We ran GGA-PBE on ordered PtGe$_{0.25}$Si$_{0.75}$ (Pm, #6) and found that its average nearest-neighbor distance around Pt (CN = 10) is 2.718 angstrom.